DFT results

At the r²SCAN+SOC level, the V-Ru-Fe-In compound VRuFeIn in No. 216 (on the lattice of TaRuFeIn) (remark: doubtful) shows a net spin moment of 0.39 μ_B/atom.

According to PBEsol+DMFT, the Co-Pd-Ni compound Co$_{4}$PdNi in No. 8 has a calculated band gap E$_{g}$ of 0.00 eV.

According to PBEsol, the Mn-Rh-Pt compound MnRh$_{2}$Pt$_{6}$ in No. 12 (remark: not the ground state) has a calculated band gap E$_{g}$ of 0.00 eV.

At the r2SCAN level, Lu2Zr2S7 in Fd-3m shows an E$_{f}$ of -1.81 eV/atom.

At the WC level, Hg$_{3}$PI$_{3}$ in No. 6 (remark: doubtful: it includes the strain energy of another functional's geometry) shows an E$_{f}$ of -0.31 eV/atom.

According to MACE-MPA-0 (machine-learned potential), hafnium cobalt nickel silicide (Hf$_{3}$CoNi$_{2}$Si$_{3}$) in No. 156 (remark: without LO-TO splitting) has a highest phonon wavenumber at q = 0 (without LO–TO splitting) of 313 cm-1.

According to LDA, AlBNP in C2/m (at 10 GPa) has a calculated lowest direct band-gap energy E$_{dir}$ of 1.439 eV.

At the r2SCAN level, the Mn-Co-Pb compound Mn$_{3}$Co$_{4}$Pb in No. 123 shows a N(E) within ~0.2 eV of E$_{F}$ of 0.977 states/eV per atom and a maximum local spin moment of 3.429 μB.